Simulation summary

crystal; system; functional; remark; binding energy of occupied level 10 (counted from the highest, with levels of like energy grouped) [eV]; binding energy of occupied level 11 (counted from the highest, with levels of like energy grouped) [eV]; binding energy of occupied level 12 (counted from the highest, with levels of like energy grouped) [eV]; binding energy of occupied level 13 (counted from the highest, with levels of like energy grouped) [eV]
gaseous GeMe3(NHMe); name: trimethyl(methylamino)germane; G0W0@ωB97X-D3(BJ)//ωB97X-D3(BJ); not checked against measurements; 21.3; 22.0; 22.9; 26.7